{"formula": "Be15CrO16", "sg": "P-4m2", "xc": "r2SCAN+U, with PBEsol+U's ε∞", "maximum phonon frequency ω_max at Γ (with NAC) [cm⁻¹]": 1097, "Reststrahlen band width (Re ε < 0) within 770–1250 cm⁻¹ [cm⁻¹]": 234}